Calculated properties

[GGA-PBEsol] wurtz-stannite AgCd₂GaS₄, -3% biaxial strain in the (001) plane: CBM effective mass = 0.13 mₑ
[PET-OMat-S (machine-learned potential)] CuCoGe (space group P-62m): shear modulus (VRH average) = 44.04 GPa, isotropic Young's modulus in the Voigt–Reuss–Hill (VRH) scheme = 120.0 GPa, elastic stiffness c11 = 232.4 GPa, elastic stiffness c12 = 105.9 GPa, elastic stiffness c13 = 136.0 GPa, elastic stiffness c33 = 139.2 GPa
[MS-PBEl] HfTa₃Nb₄ (space group Cmmm) (remark: doubtful: it includes the strain energy of another functional's geometry): ΔEf = 0.04 eV/atom
[SevenNet-l3i5 (machine-learned potential)] BaSr₂Hg₄ (space group Immm): ΔEf = -0.54 eV/atom